DFT results

Formula & Space group & Theory & Result \\
\hline
cubic ScRuRhAl intermetallic & F-43m & r²SCAN & average Bader charge of Sc 1.55 e; average Bader charge of Ru -1.60 e; average Bader charge of Rh -1.63 e; average Bader charge of Al 1.68 e \\
monoclinic potassium tin iodide K2Sn3I8 & C2/m & r2SCAN+rVV10 & average Bader charge of K 0.84 e; average Bader charge of Sn 0.99 e; average Bader charge of I -0.58 e \\
monoclinic La3Ga4Al2 intermetallic & C2/m & r²SCAN & average Bader charge of La 1.44 e; average Bader charge of Ga -1.39 e; average Bader charge of Al 0.61 e \\
Sc7BiP5 & Cmcm & r²SCAN & average Bader charge of Sc 1.57 e; average Bader charge of Bi -1.70 e; average Bader charge of P -1.85 e \\
LaFeGa & C2/m & r²SCAN & average Bader charge of La 1.24 e; average Bader charge of Fe -0.49 e; average Bader charge of Ga -0.75 e \\
rhombohedral CsK(BH4)2 & R-3m & r²SCAN & average Bader charge of Cs 0.86 e; average Bader charge of K 0.87 e; average Bader charge of B 1.80 e; average Bader charge of H -0.67 e \\
orthorhombic Mg2Au8Zn intermetallic & Immm & r²SCAN & average Bader charge of Mg 1.65 e; average Bader charge of Au -0.50 e; average Bader charge of Zn 0.66 e \\
V2FeRh3 & Cmmm & r²SCAN & average Bader charge of V 1.15 e; average Bader charge of Fe 0.36 e; average Bader charge of Rh -0.88 e \\
scheelite-type NaLaMo2O8 & I-4 & r²SCAN & average Bader charge of Na 0.91 e; average Bader charge of La 2.30 e; average Bader charge of Mo 2.75 e; average Bader charge of O -1.09 e \\
orthorhombic calcium indium oxide Ca2In2O5 & Pnma & r²SCAN & average Bader charge of Ca 1.58 e; average Bader charge of In 1.86 e; average Bader charge of O -1.38 e \\
tetragonal rubidium potassium protactinium fluoride Rb2KPaF8 & I-4m2 & r²SCAN & average Bader charge of Rb 0.92 e; average Bader charge of K 0.91 e; average Bader charge of Pa 3.29 e; average Bader charge of F -0.75 e \\
tetragonal barium palladium tin antimonide Ba2Pd4Sn3Sb & P-4m2 & r²SCAN & average Bader charge of Ba 1.29 e; average Bader charge of Pd -0.76 e; average Bader charge of Sn 0.20 e; average Bader charge of Sb -0.15 e \\
cubic Ag3(SeO4)F & P-43m & r²SCAN & average Bader charge of Ag 0.74 e; average Bader charge of Se 2.90 e; average Bader charge of O -1.09 e; average Bader charge of F -0.76 e \\
monoclinic strontium arsenide SrAs2 & P2_1/m & r2SCAN+rVV10 & average Bader charge of Sr 1.39 e; average Bader charge of As -0.70 e \\
RbCoIrCl6 & C2 & r2SCAN+U+rVV10 & average Bader charge of Rb 0.89 e; average Bader charge of Co 1.27 e; average Bader charge of Ir 1.07 e; average Bader charge of Cl -0.54 e \\
Zr6Co5Ru & Cmmm & r²SCAN & average Bader charge of Zr 1.38 e; average Bader charge of Co -1.28 e; average Bader charge of Ru -1.90 e \\